Calculated properties

compound	space group	case	method	remark	result
BN	F-43m	Ta on B's site, neutral, 2 unpaired electrons, 1e20 defects/cm³	r2SCAN + T-matrix and Boltzmann transport	this method missed its lab check; leaves out scattering by the defect's spin or reorientation	average mass-only phonon-defect scattering rate at 3 THz 8.9 ns⁻¹; average mass-only phonon-defect scattering rate at 4 THz 76 ns⁻¹; average mass-only phonon-defect scattering rate at 6 THz 590 ns⁻¹; average mass-only phonon-defect scattering rate at 8 THz 110 ns⁻¹; average mass-only phonon-defect scattering rate at 12 THz 55 ns⁻¹; average mass-only phonon-defect scattering rate at 16 THz 54 ns⁻¹
the reaction (CH3)2NNH2* → CH3N(CH2)NH2* + H* on Ru(0001)	-	-	rev-vdW-DF2	this method missed its lab check	forward barrier E_a,fwd, referenced to the adsorbed reactant 0.55 eV; apparent activation barrier, referenced to the gas-phase reactant -1.26 eV
a Si dangling bond (backed by three Si) near the interface of SiO2 on Si0.75Ge0.25(001) strained to Si	-	0.8 Å into the Si0.75Ge0.25 from interface 2, total charge 0, reaction: Si-H + HF → Si-F + H2	r²SCAN	one path at one site in one model; not checked against measurements	forward barrier height 1.42 eV; reverse reaction barrier 1.77 eV; ΔE = E_final − E_initial -0.35 eV
β-Si3N4(0001) surface with OH and NH densities of 6.0 and 6.0 nm⁻², respectively	-	bis(cyclopentadienyl)ruthenium adsorbed, 1.50 nm² of surface per supercell	r2SCAN+rVV10	the slab has a lower form	μ_cell(after adsorption) − μ_cell(before adsorption), positive for the positive end outward 0.79 e Å; shift in the adsorption energy due to zero-point vibrations 0.04 eV; harmonic adsorption entropy at 250 °C and 1 bar -168 J/(mol K)
α-cristobalite SiO2(101) with 2.4 OSiMe3 and 2.4 OH per nm²	-	C atom (bonded to 3 H and Al; one of 3 alike) of intact adsorbed AlMe3, coverage 0.61 per nm²	PBEsol ΔSCF on r2SCAN+rVV10 geometries	not checked against measurements; one of several forms of this termination	shift in C 1s binding energy from that of C bonded to 3 H and Al in gaseous trimethylaluminum (TMA) -1.80 eV
clean gold (111) surface	-	ordered monolayer of the thiol C12H10S (R-SH → RS* + ½ H2, R = biphenyl-4-yl)	optB88-vdW on rev-vdW-DF2 geometries	this kind of calculation missed its lab check; without the metal adatoms that real thiolates bind; without the herringbone reconstruction	coverage Γ of lowest E per molecule (tested at 3.43, 3.92 and 4.58) 3.43 molecules/nm²
monoclinic IGZO	No. 10	zinc–oxygen divacancy (Va_Zn–Va_O), Ga and Zn ordered in rows, charge +1, spin 1/2, on the O site with 2 Ga and 2 Zn at a mean 1.99 Å, about C1 symmetry, nucleus: O with 1 Zn at 2.03 Å and 3 In at 2.13 to 2.17 Å, 2.73 Å from the atom with the most spin	DD-PBE0 on HSE06 geometries	-	¹⁷O A_iso -4.39 MHz; ¹⁷O dipolar hyperfine coupling T (A∥ = a_iso + 2T) -11.8 MHz; nuclear quadrupole coupling constant of ¹⁷O -1.18 MHz; spin density integrated over the atom's Voronoi cell 0.064 electrons
aqueous-phase reaction of [Au(H2O)2]⁺ with C5H7O2⁻ giving [Au(C5H7O2)(H2O)] + H2O	-	ligand, in any protonation state: acetylacetonate	r2SCAN-D4/SMD//B3LYP-D4 with no outer waters	the same calculation in ωB97M-V/SMD missed its lab check; the method's mean absolute error on like measurements is 8.8 log units	decadic logarithm of the complexation constant at 25 °C 20.0
the gas-phase dissociative ionization e⁻ + GeF(OH)3 → Ge(OH)3 + F⁺ + 2 e⁻	-	-	r2SCAN-D4//ωB97X-D3(BJ)	not checked against measurements	E_th (thermochemical, 0 K) 22.87 eV
amorphous HfO2 bearing 6.7 OH groups per square nanometer	-	surface O atom (bonded to H and Hf, and to Si of the adsorbate; 0.1 Å below the adsorbate-free surface's top heavy atom; one of 2 alike) beside intact adsorbed SiCl4, surface coverage 0.84 nm⁻²	r2SCAN ΔSCF on r2SCAN+rVV10 geometries	its lab check passed, but had no case like this; one small patch, and a learned potential made the glass; at best metastable, as a reacted form is lower	BE(O 1s) relative to E_vac of the surface prior to adsorption (single-line experimental calibration) 537.02 eV; O 1s binding energy shift relative to the substrate peak 2.68 eV; initial-state contribution to the O 1s core-level shift relative to the substrate peak 1.36 eV; final-state component of the O 1s CLS (referenced to the substrate line) 1.32 eV
gaseous SnCl(OMe)	-	name: chloro(methoxo)tin	binary-encounter-Bethe (BEB) theory on Hartree-Fock orbitals with an ωB97M-V threshold	not checked against measurements	total electron impact ionisation cross-section at 100 eV 10.8 Å²; total electron impact ionisation cross-section at 200 eV 8.43 Å²; total electron impact ionisation cross-section at 500 eV 4.89 Å²; total electron impact ionisation cross-section at 1000 eV 2.94 Å²
hydrogen abstraction from CH3OH* by acac*, yielding CH3O* and Hacac*, on Mo(110)	-	Hacac: acetylacetone (enol), acac: acetylacetonate	r2SCAN+rVV10//rev-vdW-DF2	not checked against measurements	reaction energy E_rxn, non-interacting separate adsorbates -0.41 eV
aqueous-phase Si–O hydrolysis of Si(OH)3-OGe(OH)3, a cluster mimicking the oxide on SiGe, with H3O⁺ as the acid	-	3 added explicit waters, c(etchant) = 1 mol/L, along the associative path	ωB97M-V/C-PCM//B3LYP-D4	this method missed its lab check; the change with temperature is unreliable; probably too high, as the hydronium must stay beside the bond	common logarithm of the transition-state theory (TST) rate per bond per second in 1 molar etchant at 80 °C -2.7; common logarithm of the transition-state theory (TST) rate per bond per second in 1 molar etchant at 160 °C -2.0
the aqueous cleavage of the Ge-Ge bond of Ge(GeH3)(OH)2-GeH3 (a cluster model of germanium) by H3PO4	-	3 further explicit waters, etchant at 1 mol/L, associative path	PBE0-D3(BJ)/SMD//B3LYP-D4	this method missed its lab check; in ωB97M-V/SMD it lies below a neighboring minimum, so is no barrier from that side	relative free energy of TS3 (2 H transfers, 25 °C, isolated reactants = 0) 109.6 kJ mol⁻¹
cubic scandium trialuminide	No. 221	-	PBEsol + defect scattering theory	not checked against measurements	off-stoichiometry residual resistivity coefficient per at.% Al excess, for Al-rich material with V_Sc vacancies at low defect concentration 17.9 micro-ohm cm
6.25 cat.% Ce-doped tetragonal ZrO2 (P42/nmc), dopants filling adjacent cation planes in turn normal to the polar-phase c axis	-	relaxed lattice, Zr30Ce2O64 simulation cell	r2SCAN+rVV10	not checked against measurements	direction-averaged optical permittivity 5.23
cyclo[CCH(O)CHCHCHCH2]* + O* → cyclo[CCH(O)CHCHCHCH]* + OH* on Rh(211)	-	-	harmonic transition-state theory on rev-vdW-DF2	this method missed its lab check on barriers	log₁₀(k_1/s⁻¹), forward step, per site with θ = 1 for each adsorbed reactant, T = 200 °C -0.2; log₁₀(k_1/s⁻¹), forward step, per site with θ = 1 for each adsorbed reactant, T = 300 °C 2.1; log₁₀(k_1/s⁻¹), forward step, per site with θ = 1 for each adsorbed reactant, T = 400 °C 3.7; 300 °C reverse rate constant per site at unit coverages, log10(k/s⁻¹) -2.0
tBuOH adsorbed on Si0.5Ge0.5(100)-(2×1), with one H on each dimer atom	-	coverage 0.82 × 10¹⁴ cm⁻², molecular state	ωB97M-V//r2SCAN+rVV10	not checked against measurements; one random arrangement of the alloy; at best metastable, as a reacted form is lower in r2SCAN+rVV10	adsorbate binding energy E_b (more negative = stronger binding) -0.41 eV
an extra Li atom in amorphous LaAlO3	-	charge +1, mean over cells	DD-PBE0 on r2SCAN geometries	not checked against measurements; a learned potential made the glass	E_m (10 Å, from lowest-energy site) 1.59 eV
gas-phase reaction e + RuCl2Br → RuCl2 + Br⁺ + 2e	-	-	B2GP-PLYP-D3(BJ)//ωB97X-D3(BJ)	not checked against measurements	E_th (thermochemical, 0 K) 13.68 eV
bare Cu(111) surface	-	C atom (bonded to H, C and S; one of 2 alike) of intact adsorbed thiophene, surface coverage 1.14 nm⁻²	r2SCAN+rVV10	-	C-H bond distance 1.08 Å; C-C bond distance 1.37 Å; C-S bond distance 1.73 Å; Δz above the uppermost heavy atom of the adsorbate-free surface 2.6 Å
beta-Ga2O3	C2/m	Cr on Ga's site, on the Ga site with 4 O neighbours at a mean 1.84 Å, net spin 1 μB at charge +2 and 2 μB at charge +1, in a metastable form at charge +1	r²SCAN	-	configuration coordinate displacement ΔQ for the +2/+1 transition 1.73 amu^½ Å; largest shift in atomic position between the relaxed +2 and +1 charge states 0.10 Å
dissociation step *CH2CCH → *CH2C + *CH on the (110) facet of RhAl terminated by both Al and Rh	-	-	rev-vdW-DF2	-	carbon–carbon distance in the transition structure (bond being broken) 2.09 Å; ν_imag of the transition state (magnitude, slab frozen) 181 1/cm; net Bader charge of the adsorbate at the transition state -1.23 e; ΔZPE‡ (forward) -0.08 eV
gaseous TeCl	-	name: tellurium monochloride	ωB97X-D3(BJ)	-	energy of zero-point vibrations 0.025 eV; vibrational wavenumber in the harmonic approximation 408 1/cm
polar orthorhombic (Pca21) ZrO2 with Lu on 6.25% of the cation sites and compensating vacancies on 1.56% of the O sites	-	no applied stress, random alloy modelled by one Zr30Lu2O63 SQS, single-domain, axis convention: 1 the longest axis, 3 parallel to P on the fluorite-referenced branch	r2SCAN+rVV10	not checked against measurements	piezoelectric strain constant d33 -2.3 pm/V; piezoelectric strain constant d31 -1.4 pm/V; piezoelectric strain constant d32 -3.2 pm/V; piezoelectric strain constant d15 -2.2 pm/V; piezoelectric strain constant d24 8.7 pm/V; substrate-clamped piezoelectric response d33,f along c -3.84 pm/V
amorphous phase of In-Ga-Zn-O with 5:1:6 cation stoichiometry	-	In atom (bonded to 6 O at 2.10 to 2.25 Å), quenched sample no. 2, free of defects	r2SCAN with semicore states	such values missed their lab check, which had only other elements; a learned potential made the glass	QCC C_Q for In-115 170 MHz
cubic BAs	F-43m	In on B's site, neutral, 1e20 defects/cm³	PBEsol (partly with r2SCAN force constants) + T-matrix and Boltzmann transport	the same calculation in r2SCAN missed its lab check; from a small supercell, whose images affect the defect strongly	decrease in the lattice contribution to the thermal conductivity at 300 K 89 %; 1/κ_defective − 1/κ_pristine at 300 K 6.7 m K/kW
bare W(110)	-	(diisopropylamino)silane adsorbed on a full inhibitor layer of butanethiol (bound by BuSH → C4H9* + S* + ½ H2; 2.7 per nm²), less one molecule per cell,, 1.48 nm² cell	rev-vdW-DF2//r2SCAN+rVV10	not checked against measurements	adsorption energy of the intact molecule, negative when bound -2.77 eV
tetragonal rutile tin dioxide	-	magnesium incorporated on the tin sublattice (Mg_Sn), defect charge -2, conc. 1E20 cm-3, w/o free-carrier scattering, directional avg.	PBEsol (partly with r2SCAN force constants) + T-matrix and Boltzmann transport	the same calculation in r2SCAN missed its lab check on dopants that give free carriers; the defect's scattering is probably a little low	decrease in the lattice contribution to the thermal conductivity at 300 K 20 %; 1/κ_defective − 1/κ_pristine at 300 K 6.4 m K/kW
Ir(111)-(2×2) with 0.25 ML of O in fcc sites	-	Ru atom (in C10H9Ru; bonded to 10 C) of the adsorbed product of the step RuCp2 → C10H9Ru* + H* (RuCp2 dissociates at a C-H bond of a ring), surface coverage 0.98 nm⁻²	r2SCAN+rVV10	the product may have lower forms	minimum Ru–C bond length 2.16 Å; longest Ru–C bond 2.27 Å; Δz above the uppermost heavy atom of the adsorbate-free surface 2.4 Å
Mn substituting for Ni at the Σ5 (310)[001] symmetric tilt grain boundary in CsCl-type NiAl	-	1.29 solute atoms per nm²	RPBE	not checked against measurements	segregation energy from the same sort of site in bulk NiAl (negative if bound) at the most stable site -0.50 eV
AlCl3 + SiCl2 → Al(SiCl3)Cl2 (insertion, gas phase)	-	-	PW6B95-D3(BJ)//ωB97X-D3(BJ)	-	molar reaction enthalpy Δ_rH at T = 298 K -87.1 kJ mol⁻¹